Relaxed structures from a DFT study of Cl on C's site next to Mg on Si's site in SiC (P63mc); 4H polytype, on the C site with 4 Si at 1.88 to 1.90 Å and the Si site with 4 C at 1.88 to 1.89 Å

They can include metastable forms, forms that only their symmetry keeps from distorting, and reference structures, such as a clean host or a free molecule. Many lattices were held, and may come from another functional. Learned potentials proposed many of the starting structures, and made any amorphous part.

A supercell with the defect (79 C, 1 Cl, 1 Mg and 79 Si atoms, charge -1), relaxed in r2SCAN:
160
Lattice="-6.1558 10.6622 0 7.6948 -2.6655 -10.0772 -12.3116 -5.3311 0" pbc="T T T"
Si 1.517 -2.626 -10.074
Si 4.623 -2.624 -10.073
Si 0.007 5.324 -10.069
Si 0.022 0.05 -10.04
Mg -4.887 2.505 -9.986
Si 1.519 2.62 -10.036
Si -3.091 5.655 -9.963
Si -0.936 2.308 -9.813
C -6.153 -5.329 -8.195
C -3.077 -5.333 -8.196
C -7.686 -2.669 -8.19
C -4.612 -2.661 -8.194
C -1.539 -2.667 -8.189
C 1.542 -2.668 -8.187
C 4.619 -2.658 -8.186
C -9.231 0.006 -8.194
C -6.155 0.004 -8.199
C -3.072 0.008 -8.194
C 0.01 -0.049 -8.153
C 3.077 -0.001 -8.186
C -10.779 2.662 -8.193
C -7.695 2.668 -8.2
C -6.155 5.335 -8.192
C -3.08 5.348 -8.163
C 0.001 5.327 -8.185
C -1.563 2.683 -8.111
C 1.589 2.684 -8.15
C -4.619 2.671 -7.983
Si -4.617 -6.222 -7.575
Si -3.075 -3.553 -7.578
Si -0.004 -3.553 -7.56
Si -6.15 -3.549 -7.575
Si -7.691 -0.885 -7.57
Si -4.614 -0.873 -7.576
Si -1.539 -0.892 -7.554
Si 4.616 -0.882 -7.565
Si -9.228 1.779 -7.572
Si 0.028 1.763 -7.612
Si -7.689 4.438 -7.573
Si -0.001 7.106 -7.558
Si 1.536 -0.899 -7.543
Si -6.152 1.782 -7.527
Si -3.096 1.787 -7.526
Si 3.092 1.783 -7.545
Si -4.632 4.427 -7.529
Si -1.535 4.442 -7.54
Si 1.556 4.441 -7.548
Si -3.08 7.133 -7.535
C -7.703 -6.225 -5.674
C -9.226 -3.561 -5.655
C -6.156 -3.553 -5.677
C -3.078 -3.552 -5.678
C -10.774 -0.884 -5.654
C -7.698 -0.887 -5.673
C -4.62 -0.872 -5.674
C -1.545 -0.887 -5.659
C 1.54 -0.895 -5.655
C -12.318 1.775 -5.67
C -9.235 1.777 -5.677
C 0.015 1.772 -5.666
C -10.774 4.441 -5.681
C -7.684 4.437 -5.675
C -6.16 7.111 -5.662
C -3.084 7.111 -5.657
C -6.177 1.767 -5.635
C -3.059 1.766 -5.63
C -1.541 4.448 -5.65
C -4.616 4.467 -5.635
Si -6.172 -5.34 -5.077
Si -4.618 -2.643 -5.093
Si -10.772 2.658 -5.058
Si -4.612 2.664 -5.055
Si -9.218 5.321 -5.088
Si -7.696 -2.659 -5.05
Si -1.538 -2.659 -5.048
Si -12.312 0.001 -5.031
Si -9.234 0.003 -5.041
Si -6.166 0.003 -5.037
Si -3.073 0.004 -5.033
Si 0 0.007 -5.044
Si 3.071 -0.005 -5.038
Si -7.699 2.66 -5.035
Si -1.522 2.656 -5.039
Si 1.539 2.66 -5.04
Si -6.152 5.336 -5.031
Si -3.08 5.334 -5.022
Si -4.623 7.997 -5.03
Si -1.544 7.992 -5.043
C -9.247 -5.34 -3.167
C -7.693 -2.651 -3.17
C -4.62 -2.646 -3.185
C -9.23 0.005 -3.154
C -0.006 -0.004 -3.152
C -13.866 2.657 -3.172
C -10.768 2.658 -3.186
C -7.698 2.671 -3.153
C -4.613 2.663 -3.164
C -12.339 5.318 -3.172
C -9.226 5.324 -3.185
C -7.7 7.998 -3.157
C -10.768 -2.664 -3.147
C -12.312 0.003 -3.145
C -6.156 0.001 -3.148
C -3.083 -0.004 -3.143
C -1.533 2.667 -3.146
C -6.165 5.329 -3.147
C -3.081 5.328 -3.141
C -4.625 7.989 -3.145
Si -10.786 6.217 -2.849
Si -10.78 -4.445 -2.519
Si -7.739 -4.42 -2.516
Si -12.308 -1.776 -2.516
Si -9.233 -1.769 -2.514
Si -6.171 -1.767 -2.533
Si -3.07 -1.77 -2.528
Si -13.856 0.883 -2.511
Si -10.769 0.889 -2.514
Si -7.697 0.896 -2.507
Si -4.619 0.894 -2.522
Si -1.538 0.891 -2.521
Si -12.314 3.503 -2.52
Si -9.245 3.537 -2.527
Si -6.147 3.546 -2.522
Si -3.078 3.549 -2.52
Si -15.393 3.551 -2.522
Si -7.691 6.226 -2.518
Si -4.621 6.211 -2.5
Si -6.157 8.885 -2.517
C -12.317 3.338 -0.715
C -9.256 3.498 -0.663
C -14.037 6.327 -0.71
Cl -10.692 6.258 -0.654
C -7.661 6.26 -0.652
C -10.822 -4.444 -0.627
C -12.31 -1.777 -0.624
C -6.181 -1.752 -0.632
C -9.243 -1.745 -0.622
C -13.873 0.845 -0.622
C -10.755 0.865 -0.623
C -7.691 0.904 -0.619
C -4.62 0.887 -0.624
C -1.545 0.897 -0.626
C -6.115 3.529 -0.648
C -3.077 3.539 -0.625
C -15.395 3.551 -0.631
C -4.618 6.204 -0.614
C -9.223 8.916 -0.622
C -6.164 8.884 -0.624
Si -13.847 -2.658 -0.006
Si -10.773 -2.663 -0.011
Si -7.735 -2.672 -0.011
Si -12.307 0 -0.009
Si -9.23 0.011 0
Si -0.018 -0.003 -0.003
Si -13.849 2.625 -0.028
Si -10.791 2.644 -0.02
Si -4.61 2.662 -0.003
Si -3.089 5.312 -0.002
Si -15.424 5.351 -0.028
Si -4.618 7.983 -0.005
